LiPd2Cu [Fm-3m, no. 225] was studied in GGA-PBE (remark: doubtful), where its density of states N(E) averaged over approximately E_F ± 0.2 eV equals 0.425 states/eV per atom and its mean magnitude of the group velocity on the Fermi surface equals 2.744 10⁵ m/s.
Neutral interstitial Rb in ordered RbCaAs0.5Sb0.5 [P4mm, no. 99] (biaxial ε_∥ = +1.5% on (001), 24 atoms/cell) was studied in GGA-PBEsol, where its maximum change in position of a host atom equals 0.656 Å.
Within GFN1-xTB (tight binding), a freestanding sheet of zirconium(IV) selenide is found to have a harmonic mean of the directional hole effective masses of 0.396 m_0.
Within r²SCAN, a neutral interstitial H atom in LaCu2Ge2 [I4/mmm, no. 139] (supercell size: 25 atoms) is found to have a density of states N(E) averaged over approximately E_F ± 0.4 eV of 0.229 states/eV per atom.
In2GaSe2S [Cm, no. 8] was studied in PBE+D3(BJ), where its average interlayer spacing equals 8.168 Å.
Within r²SCAN, a (010)-oriented surface of Pb3SSe2 [Immm, no. 71] (6.0 Å slab) is found to have an IP of 4.6 eV.
chalcopyrite copper aluminum selenide was studied in GGA-PBE, where its a-axis lattice constant equals 5.647 Å, its c equals 11.16 Å, its ρ_calc equals 4.639 g/cm³, its average nearest-neighbour interatomic distance equals 2.433 Å and its average distance between Al and its 4 nearest neighbours equals 2.430 Å. As measured, it has a = 5.61 Å (298 K) and a density of 4.7 g/cm³ (chalcopyrite).
Within GGA-PBE, a Pb-on-Al substitution in ordered Ga0.75Al0.25N [Pm, no. 6] (site fraction 1/4) is found to have a total spin magnetic moment of the cell of 0.926 Bohr magnetons and a highest spin moment of any atom of 0.128 Bohr magnetons.